Calculations on PbSc2O4 in Cmcm with r²SCAN+rVV10 yield a ρ of 6.67 g/cm³, an energy relative to competing phases of 106 meV per atom and a cohesive energy Ec of 6.33 eV atom⁻¹.
With r2SCAN, we obtain for calcium metastannate in #148 a ρ of 5.14 g/cm³, an energy relative to competing phases of 13 meV per atom and a cohesive energy Ec of 5.26 eV atom⁻¹. As measured, CaSnO3 (perovskite type, Pnma) has a density of 5.572 g/cm³ (X-ray cell volume).